Computed values

Sc2InGa2N5 (R-3m) by optB88-vdW → mean electron mass 0.33 electron masses
PbSrZr2O6 (P4/mmm), on the lattice of BaSrZr2O6 by r2SCAN meta-GGA (remark: doubtful) → mean electron mass 0.82 electron masses